Computed values

Task: estimate the HSE06 hybrid DFT result for CsCrF4 (space group P-62m).
Answer: electronic permittivity 2.26, refractive index 1.50, birefringence 0.013, reflectance below the gap 0.040 and electronic polarisability 7.31 Å³ per formula unit

Q: What does HSE06 hybrid DFT give for Ba3Mo2O2(PO4)4 (space group #2)?
A: The electronic permittivity is 3.03, the refractive index is 1.74, the birefringence is 0.045, the reflectance below the gap is 0.073 and the electronic polarisability is 37.8 Å³ per formula unit.

Q: What does r2SCAN meta-GGA give for IrAsS (space group Pca21)?
A: The electronic permittivity is 13.7, the ionic permittivity is 3.04, the refractive index is 3.70, the birefringence is 0.025, the reflectance below the gap is 0.330 and the electronic polarisability is 9.47 Å³ per formula unit.

Q: What does HSE06 hybrid DFT give for Sr2CoO3Cl (space group #11)?
A: The electronic permittivity is 4.24, the refractive index is 2.06, the birefringence is 0.168, the reflectance below the gap is 0.120 and the electronic polarisability is 13.6 Å³ per formula unit.

Q: What does r2SCAN meta-GGA give for WO3 (space group #57) (remark: has imaginary modes)?
A: The electronic permittivity is 5.16, the refractive index is 2.27, the birefringence is 0.326, the reflectance below the gap is 0.151, the electronic polarisability is 7.74 Å³ per formula unit and the highest polar longitudinal frequency is 1060 cm-1.
Experimentally, WO3 (P21/c) has an electronic permittivity of 5 (300 K), a refractive index of 2.3 and a size of the birefringence of 0.42 (single crystal, 298 K, maximum birefringence, modified Chaulnes method).

Q: What does r²SCAN and HSE06 give for Mg2Cr3VS8 (space group #166)?
A: The electronic permittivity is 6.60, the ionic permittivity is 3.75, the refractive index is 2.57, the birefringence is 0.005, the reflectance below the gap is 0.193 and the electronic polarisability is 41.3 Å³ per formula unit.

Q: What does HSE06 hybrid DFT give for MgCd3O4 (space group #215)?
A: The electronic permittivity is 4.00, the refractive index is 2.00, the birefringence is 0.000, the reflectance below the gap is 0.111 and the electronic polarisability is 14.4 Å³ per formula unit.

Q: What does r²SCAN and r²SCAN+rVV10 give for CuInSnSe4 (space group #82)?
A: The electronic permittivity is 9.21, the ionic permittivity is 2.72, the refractive index is 3.03, the birefringence is 0.037, the reflectance below the gap is 0.254 and the electronic polarisability is 32.2 Å³ per formula unit.

Task: estimate the r2SCAN meta-GGA result for CdZnSeS (space group #156).
Answer: electronic permittivity 5.87, ionic permittivity 3.31, refractive index 2.42, birefringence 0.027, reflectance below the gap 0.173 and electronic polarisability 14.2 Å³ per formula unit

Q: What does r²SCAN and r²SCAN+rVV10 give for cubic CsK2Sb?
A: The electronic permittivity is 6.10, the ionic permittivity is 7.18, the refractive index is 2.47, the birefringence is 0.000, the reflectance below the gap is 0.179 and the electronic polarisability is 23.5 Å³ per formula unit.
Measurements on CsK2Sb (Fm-3m) find a refractive index of 2.34 (at 405 nm).

Task: estimate the r²SCAN+U and HSE06 result for Ca2V(HPO4)2(PO4)·H2O (space group #15).
Answer: electronic permittivity 2.75, ionic permittivity 5.84, refractive index 1.66, birefringence 0.040, reflectance below the gap 0.062 and electronic polarisability 21.4 Å³ per formula unit

Task: estimate the r2SCAN meta-GGA result for ScVCo2Sb2 (space group #31).
Answer: electronic permittivity 19.9, ionic permittivity 10.9, refractive index 4.46, birefringence 0.049, reflectance below the gap 0.402 and electronic polarisability 21.1 Å³ per formula unit

Q: What does HSE06 hybrid DFT give for Gd4Hf3O12 (space group P-1)?
A: The electronic permittivity is 3.97, the refractive index is 1.99, the birefringence is 0.038, the reflectance below the gap is 0.110 and the electronic polarisability is 30.6 Å³ per formula unit.

Q: What does PBEsol+U give for Sr6Ru3O14 (space group #143)?
A: The electronic permittivity is 5.44, the ionic permittivity is 8.02, the refractive index is 2.33, the birefringence is 0.141, the reflectance below the gap is 0.160 and the electronic polarisability is 49.9 Å³ per formula unit.

Task: estimate the r²SCAN and r²SCAN+rVV10 result for Hg2TeO3 (space group #28) (remark: has imaginary modes).
Answer: electronic permittivity 4.98, refractive index 2.23, birefringence 0.010, reflectance below the gap 0.145, electronic polarisability 15.9 Å³ per formula unit and highest polar longitudinal frequency 735 cm-1

Q: What does HSE06 hybrid DFT give for 2H-YCuO2?
A: The electronic permittivity is 4.08, the refractive index is 2.02, the birefringence is 0.136, the reflectance below the gap is 0.114 and the electronic polarisability is 7.41 Å³ per formula unit.